Simulation summary

Calculations on ordered YTe0.75Se1.25 (Fmm2, orthorhombic) with optPBE-vdW (remark: doubtful: the cell and its end members may not have kept one structure) yield a formation energy referenced to the P4/nmm phases of YTe2 and YSe2 of 31.47 meV per atom.